DFT results

With r2SCAN + spin-orbit coupling, we obtain for Li₂PbTeO₆ [Pnn2] a valence spin splitting of 1 meV and a conduction spin splitting of 0.00 meV. With r2SCAN + spin-orbit coupling, we obtain for Ca₂TiO₄ [Fddd] a valence spin splitting of 0.00 meV, a valence spin splitting coefficient α of 0.00 eV Å, a conduction spin splitting of 0.00 meV and a conduction spin splitting coefficient α of 0.00 eV Å. Calculations on Na₂LiTlCl₄ [Cmcm] with r2SCAN + spin-orbit coupling yield a valence spin splitting of 0.00 meV, a valence spin splitting coefficient α of 0.00 eV Å, a conduction spin splitting of 0.00 meV and a conduction spin splitting coefficient α of 0.00 eV Å. Calculations on Ba₂LaNbO₆ [I4/m] with r2SCAN + spin-orbit coupling yield a valence spin splitting of 0.00 meV, a valence spin splitting coefficient α of 0.00 eV Å, a conduction spin splitting of 0.00 meV and a conduction spin splitting coefficient α of 0.00 eV Å. Calculations on ordered Mg₀.₅Cd₀.₅S [R3̄m] with r2SCAN + spin-orbit coupling yield a valence spin splitting of 0.00 meV, a valence spin splitting coefficient α of 0.00 eV Å, a conduction spin splitting of 0.00 meV and a conduction spin splitting coefficient α of 0.00 eV Å. Calculations on MgS2O6F2 [P-3] with r2SCAN + spin-orbit coupling yield a valence spin splitting of 0.00 meV, a valence spin splitting coefficient α of 0.00 eV Å, a conduction spin splitting of 0.00 meV and a conduction spin splitting coefficient α of 0.00 eV Å. With r2SCAN + spin-orbit coupling, we obtain for NaCdAsO₄ [Pnma] a valence spin splitting of 0.00 meV, a valence spin splitting coefficient α of 0.00 eV Å, a conduction spin splitting of 0.00 meV and a conduction spin splitting coefficient α of 0.00 eV Å. Calculations on CsYSeS [P6₃mc] with r2SCAN + spin-orbit coupling yield a valence spin splitting of 0.00 meV and a conduction spin splitting of 0.00 meV. With r2SCAN + spin-orbit coupling, we obtain for C₇H₇NO [P2₁/c] a valence spin splitting of 0.00 meV, a valence spin splitting coefficient α of 0.00 eV Å, a conduction spin splitting of 0.00 meV and a conduction spin splitting coefficient α of 0.00 eV Å. With r2SCAN + spin-orbit coupling, we obtain for C36H38 [P-1] a valence spin splitting of 0.00 meV, a valence spin splitting coefficient α of 0.00 eV Å, a conduction spin splitting of 0.00 meV and a conduction spin splitting coefficient α of 0.00 eV Å. With r2SCAN + spin-orbit coupling, we obtain for C15H10ClFO2S [P-1] a valence spin splitting of 0.00 meV, a valence spin splitting coefficient α of 0.00 eV Å, a conduction spin splitting of 0.00 meV and a conduction spin splitting coefficient α of 0.00 eV Å. With r2SCAN + spin-orbit coupling, we obtain for Hg3S2I2 [Imma] a valence spin splitting of 0.00 meV, a valence spin splitting coefficient α of 0.00 eV Å, a conduction spin splitting of 0.00 meV and a conduction spin splitting coefficient α of 0.00 eV Å. Calculations on Zn2InAsO6 [C2/c] with r2SCAN + spin-orbit coupling yield a valence spin splitting of 0.00 meV, a valence spin splitting coefficient α of 0.00 eV Å, a conduction spin splitting of 0.00 meV and a conduction spin splitting coefficient α of 0.00 eV Å. Calculations on Zr₂Ir₂BiSb [Pm] with r2SCAN + spin-orbit coupling yield a valence spin splitting of 0.00 meV and a conduction spin splitting of 0.00 meV. Calculations on Ag₂HgSnF₈ [P2/m] with r2SCAN + spin-orbit coupling yield a valence spin splitting of 0.00 meV, a valence spin splitting coefficient α of 0.00 eV Å, a conduction spin splitting of 0.00 meV and a conduction spin splitting coefficient α of 0.00 eV Å. With r2SCAN + spin-orbit coupling, we obtain for Ac3MoN5 [I4/mcm] a valence spin splitting of 0.00 meV, a valence spin splitting coefficient α of 0.00 eV Å, a conduction spin splitting of 0.00 meV and a conduction spin splitting coefficient α of 0.00 eV Å. With r2SCAN + spin-orbit coupling, we obtain for AcBi₂O₄At [P4/mmm] a valence spin splitting of 0.00 meV, a valence spin splitting coefficient α of 0.00 eV Å, a conduction spin splitting of 0.00 meV and a conduction spin splitting coefficient α of 0.00 eV Å. With r2SCAN + spin-orbit coupling, we obtain for strontium zirconium selenide [Pnma] a valence spin splitting of 0.00 meV, a valence spin splitting coefficient α of 0.00 eV Å, a conduction spin splitting of 0.00 meV and a conduction spin splitting coefficient α of 0.00 eV Å. Calculations on BaGa₂SiO₆ [C2/c] with r2SCAN + spin-orbit coupling yield a valence spin splitting of 0.00 meV, a valence spin splitting coefficient α of 0.00 eV Å, a conduction spin splitting of 0.00 meV and a conduction spin splitting coefficient α of 0.00 eV Å. Calculations on C₁₅H₁₈N₄O₃ [P2₁] with r2SCAN + spin-orbit coupling yield a valence spin splitting of 0.00 meV and a conduction spin splitting of 0.00 meV. Calculations on Pb4SnS5 [I4/mmm] with r2SCAN + spin-orbit coupling yield a valence spin splitting of 0.00 meV, a valence spin splitting coefficient α of 0.00 eV Å, a conduction spin splitting of 0.00 meV and a conduction spin splitting coefficient α of 0.00 eV Å. With r2SCAN + spin-orbit coupling, we obtain for yttrium indium oxide [R3̄c] a valence spin splitting of 0.00 meV, a valence spin splitting coefficient α of 0.00 eV Å, a conduction spin splitting of 0.00 meV and a conduction spin splitting coefficient α of 0.00 eV Å. With r2SCAN + spin-orbit coupling, we obtain for SrThP₂ [R3̄m] a valence spin splitting of 0.00 meV, a valence spin splitting coefficient α of 0.00 eV Å, a conduction spin splitting of 0.00 meV and a conduction spin splitting coefficient α of 0.00 eV Å. With r2SCAN + spin-orbit coupling, we obtain for KBiGeO4 [P21/m] a valence spin splitting of 0.00 meV, a valence spin splitting coefficient α of 0.00 eV Å, a conduction spin splitting of 0.00 meV and a conduction spin splitting coefficient α of 0.00 eV Å.